| formula | space group | case | method | remark | result | lab value |
|---|---|---|---|---|---|---|
| Si5Ge3Sn2 | Cm | - | DFT (r2SCAN) | - | a 13.44 Å; b-axis lattice constant 4.040 Å; cell length c 9.936 Å; theoretical density 4.215 g/cm3; mean NN distance 2.423 Å; β (conventional cell) 119.5 degrees | - |
| Pd6BBi2 | Fm-3m | (111) surface, 9.6 Å film | DFT (PBEsol) | doubtful | DOS near E_F (about ±0.2 eV) 0.543 states/eV per atom | - |
| AuIn2SbSn2 (11-20) | R-3m | d_slab = 10.7 Å | r²SCAN+SOC | doubtful | DOS near E_F (about ±0.2 eV) 0.493 states/eV per atom | - |
| B4CaV (11-20) | P6/mmm | d_slab = 9.1 Å | hybrid DFT (HSE06) | - | DOS near E_F (about ±0.2 eV) 0.179 states/eV per atom | - |
| AuCa4Zn | P4/mmm | neutral Au monovacancy, 24-atom supercell, elemental reference states | hybrid DFT (HSE06) | doubtful: it includes the strain energy of another functional's geometry | formation energy E_f 1.72 eV | - |
| Nb3S | C2 | Ta dopant on a Nb site (4-fold site), on 1 of 24 sublattice sites | hybrid DFT (HSE06) | - | DOS near E_F (about ±0.4 eV) 0.423 states/eV per atom | - |
| GeS3Sn | P21/c | atomically thin sheet, N = 2 layers | r²SCAN+rVV10 | - | mean NN distance 2.291 Å; vertical height h between the lowest and highest atoms 14.38 Å; average interlayer spacing 7.103 Å | - |
| Al2Cu3Y | Cmcm | La dopant on an Y site, on 1 of 4 sublattice sites | DFT (PBEsol) | - | DOS near E_F (about ±0.4 eV) 0.431 states/eV per atom | - |
| AlC2Hf4Se | P-6m2 | neutral Al monovacancy, 32-atom supercell, elemental reference states | PET-MAD-S 1.6 (machine-learned potential) | - | formation energy E_f 2.68 eV | - |
| AsCuSe2 | - | (100)-oriented slab, film thickness ~8 Å, plane indexed on the ordered lattice, P replacing the outermost As atoms | hybrid DFT (HSE06) | - | theoretical bandgap energy 0.93 eV | - |
| Nb8CuNi3Al12 | R-3m | - | PET-OMat-S (machine-learned potential) | - | Debye temperature from elastic constants 557.6 K | - |
| C5Ti3WZr | R3m | neutral W on the Zr site, 40-atom supercell, elemental reference states | r²SCAN+SOC | doubtful: it includes the strain energy of another functional's geometry | formation energy E_f 1.51 eV | - |
| H4NiRb2 (100) | I4/mmm | d_slab = 14.6 Å | GAM | - | electron affinity (EA) 2.04 eV | - |
| AgBiNi2Pd4 | P4/mmm | - | PET-OMat-S (machine-learned potential) | - | VRH shear modulus G 39.46 GPa; isotropic Young's modulus in the Voigt–Reuss–Hill (VRH) scheme 108.1 GPa; C11 205.6 GPa; C12 82.68 GPa; C13 124.7 GPa; C33 174.7 GPa | - |
| Ag3CaIn | I4mm | - | DFT (r2SCAN) | - | volume per atom 22.6 Å³ per atom | - |
| titanite-type CaGe2O5 | C2/c | Re dopant on a Ca site, with 25% rhenium | DFT (r2SCAN) | - | net spin magnetization integrated over the cell 3.074 μB | - |
| α-MnMoO4 | C2/m | - | TASK | not the ground state | maximum site-projected spin moment 4.583 μB | - |
| K2MgSnTe4 | I-42m | Ca dopant on a K site, on 1 of 8 sublattice sites | DFT (PBEsol) | - | theoretical width of the largest electronic gap close to E_F 0.587 eV; theoretical HOMO-LUMO gap 0.000 eV | - |
| FeMnNi4Pd2 | P4/mmm | Cu dopant on a Pd site (next to 4 Fe and 8 Ni), +0.5% equibiaxial strain parallel to (001), Cu doping level 12.5% | DFT (PBEsol) | doubtful: the average over energy may be far from the value at the Fermi level itself, and can even change the other way | spin polarization around the Fermi energy -25.84 % | - |
| AlCo2CuPt4 (010) | Cm | d_slab = 4.1 Å | EAM (force field) | - | surface energy γ 2.54 J m⁻² | - |
| Ir3La2RhSi4 | C222 | - | DFT (PBEsol) | - | DOS near E_F (about ±0.4 eV) 0.425 states/eV per atom | - |
| AlGaLa4Ru4 | C2 | - | DFT (r2SCAN) | - | transverse elastic wave velocity in the polycrystal 1.908 km s⁻¹; Debye temperature from elastic constants 227.3 K | - |
| Al2C2Hf3Nb | P3m1 | neutral C self-interstitial, 32-atom simulation cell | optB88-vdW | - | DOS near E_F (about ±0.4 eV) 0.372 states/eV per atom | - |
| Pd2CoCuIn8 | I4/mmm | - | hybrid DFT (HSE06) | - | theoretical bandgap energy 0.00 eV | - |
| Hf5Rh4Zn | P4/mmm | - | DFT (PBEsol) | - | DOS near E_F (about ±0.2 eV) 0.698 states/eV per atom | - |
| Pd7Ru | Fm-3m | Ni dopant on a Ru site, on 1 of 4 sublattice sites | MACE-MPA-0 (machine-learned potential) | - | substitution energy -0.43 eV | - |
| IrNb (101) | P4/mmm | d_slab = 11.4 Å | rVV10 | - | theoretical bandgap energy 0.00 eV | bulk IrNb (phase not stated): band gap = 0 eV (a metal, no gap) |
| pyrite-type O2Pb (001) | Pa-3 | d_slab = 5.4 Å | MACE-MPA-0 (machine-learned potential) | - | surface energy γ 0.79 J m⁻² | - |
| Mo2NbS8V | Cm | neutral H interstitial, 24-atom simulation cell | HSE06+D3(BJ) | - | DOS near E_F (about ±0.4 eV) 0.257 states/eV per atom | - |
| RuIr | Pmma | - | DFT (PBEsol) | - | DOS near E_F (about ±0.2 eV) 0.897 states/eV per atom; average electron speed at the Fermi level 5.019 10⁵ m/s | - |
| V9Ir | C2/m | (110) surface, 7.9 Å film | PET-OMAD-S (machine-learned potential) | - | surface energy γ 2.88 J m⁻² | - |
| AuCa2Ge4Ir3 | P-4m2 | neutral Ca monovacancy, 40-atom supercell, elemental reference states | DFT (r2SCAN) | - | formation energy E_f 3.57 eV | - |